Zn₂HgBeTe₄ in Pm, biaxially strained by +4.5% in the (001) plane | MACE-MPA-0 (machine-learned potential) | energy difference ΔE with respect to the unstrained lattice 28.48 meV atom⁻¹ | ⟨σ∥⟩ (tension positive) 3.258 GPa
In2GaAlO6 in Cm | DFT (PBEsol) | calculated electronic band gap 1.71 eV
Sn₂LuKO₆ in P4/mmm | DFT (r2SCAN) | calculated electronic band gap 2.15 eV
AlSc₄N₅ in I4/mmm | DFT (PBE) | cell length a 3.154 angstrom | c lattice constant 22.08 angstrom | volumetric mass density 4.186 g cm⁻³ | nearest-neighbor distance averaged over all atoms 2.150 angstrom | shortest Al nearest-neighbour distance 2.077 angstrom | longest Al bond length in the first coordination shell 2.230 angstrom
B₅NP₄ in Cm | DFT (PBEsol) | V/N 10.3 A^3/atom
SnVS₄, two-dimensional (2D) nanosheet, uniaxially strained in-plane by -1%, normal to a shortest lattice vector | DFT (PBEsol) | transverse in-plane strain ε_trans 0.299 %
NbV₃C₄ in P4/mmm, keeping the Ta₃NbC₄ lattice | DFT (PBEsol) | density of states within about 0.2 eV of the Fermi energy 0.657 states/eV per atom
GaPtLi₂ in F-43m, biaxially strained by +3% in the (110) plane | DFT (PBEsol) | volumetric mass density 8.199 g cm⁻³ | nearest-neighbor distance averaged over all atoms 2.585 angstrom | shortest Pt nearest-neighbour distance 2.598 angstrom | longest Pt bond length in the first coordination shell 2.678 angstrom | (110) out-of-plane strain -2.233 %